First-principles data

- dinickel silicide (Ni2Si) in P-62m: r2SCAN+rVV10 (remark: doubtful: it includes the strain energy of another functional's geometry) heat of formation -0.54 eV/atom [observed: Ni2Si (δ, orthorhombic, Pnma): formation enthalpy -33.6 kcal/mol]
- Ga5InS2Te4 in Cm, nanosheet, number of layers: 1: r2SCAN+D4 calculated electronic band gap 1.85 eV
- HNa3Se in Pm-3m: HSE06 Hill-averaged shear modulus GH 22.28 GPa, Hill Young's modulus EH 53.23 GPa, c11 60.89 GPa, c12 13.15 GPa, c44 21.27 GPa, Poisson's ratio (Voigt–Reuss–Hill average) 0.195
- Ir7Co in Fm-3m, Al substituting for Co, 1 in 4: PBEsol ΔE_sub -2.12 eV
- Mn2FePdNi8 in Amm2: HSE06 (remark: doubtful: the cells may be in different spin or electronic states, so their differences needn't come from the stated change) density of states within about 0.4 eV of the Fermi energy 0.227 states/eV per atom, spin polarisation of the electronic states near the Fermi level -0.88 %, largest atomic spin magnetic moment 3.996 Bohr magnetons
- fluorite-type In2Pt, Si on the Pt site, doped with 25% silicon: LDA density of states within about 0.4 eV of the Fermi energy 0.308 states/eV per atom
- FeO8SbSr4 in Cmmm, N on the O site (next to 1 Fe), 1 out of 16: SCAN+rVV10 (remark: not the ground state; doubtful: it includes the strain energy of another functional's geometry) ΔE_sub 4.41 eV
- AgCu6Pt in P4/mmm, neutral Pt on the Ag site, 32-site supercell, all Δμ = 0 relative to the elemental phases: PET-MAD-S 1.6 (machine-learned potential) E_f -1.03 eV
- BaSrCrO4 in P21/m, (010) surface, 8.7 Å film: r2SCAN+rVV10 (remark: doubtful: it includes the strain energy of another functional's geometry) γ_surf 0.73 J m⁻²
- Cu3FeHf4 in Pmmm, Cd on the Cu site (next to 4 Cu, 2 Fe and 8 Hf), 1 out of 12: r2SCAN volume change per atom 1.731 %
- CdO3V in Pnma, (100) facet, 7.1 Å thick layer: HSE06 magnetization M 0.20 μB/atom
- Ga2MoTi2 in P4/mbm: BEEF-vdW density of states within about 0.2 eV of the Fermi energy 0.669 states/eV per atom
- Hf2Se10V2Zr in C2/m: r2SCAN+D3(BJ) density of states within about 0.4 eV of the Fermi energy 0.387 states/eV per atom, spin polarisation of the electronic states near the Fermi level 64.12 %, largest atomic spin magnetic moment 1.476 Bohr magnetons
- LaAg2Zn2 in I4/mmm, (100) surface, 4.3 Å film: HSE12s density of states within about 0.2 eV of the Fermi energy 0.763 states/eV per atom
- Pd6AlSn2 in P-62m, (10-10) surface, 18.2 Å film: PBEsol density of states within about 0.2 eV of the Fermi energy 0.337 states/eV per atom
- tavorite LiFeSO4F in P-1, neutral S vacancy, 32-atom cell: r2SCAN (remark: doubtful) average outward displacement of the defect's nearest neighbors 0.106 angstrom, maximum host-atom displacement 2.280 angstrom
- CaGePt2Si in P4/nmm, (100) facet, 12.7 Å thick layer: PET-OMAD-S (machine-learned potential) γ_surf 0.91 J m⁻²
- C3Nb5Ta in R3, neutral Nb on the Ta site, calculated in a cell of 36 atoms: HSEsol (remark: doubtful: the average over energy may be far from the value at the Fermi level itself, and can even change the other way) density of states within about 0.4 eV of the Fermi energy 0.267 states/eV per atom
- In3Ga2Sn2 in C2/m, (100) surface, 15.3 Å film: PBEsol γ_surf 0.50 J m⁻²
- HfPd6Al in P4/mmm, Zr substituting for Hf, 1 in 4: HSE06 density of states within about 0.4 eV of the Fermi energy 0.234 states/eV per atom
- ordered TaAs0.4P0.6 in P-6m2, Al on the As site, 1 out of 6: rev-vdW-DF2 density of states within about 0.4 eV of the Fermi energy 0.326 states/eV per atom
- AlO6Ta2 in P42/mnm, (001) facet, 8.9 Å thick layer: vdW-DF2 (remark: doubtful: it includes the strain energy of another functional's geometry) γ_surf 2.07 J m⁻²
- stannite Cu2SiTe4Zn in I-42m, Ag on the Si site, 1 out of 5: r2SCAN lattice constant a 5.998 angstrom, unit-cell edge length c 11.89 angstrom, doped-site bond distance d_avg, averaged over the 4 nearest neighbours 2.712 angstrom, volume change per atom 0.582 %
- ordered SnS0.75Se0.25Te in Cm: LDA density of states within about 0.4 eV of the Fermi energy 0.414 states/eV per atom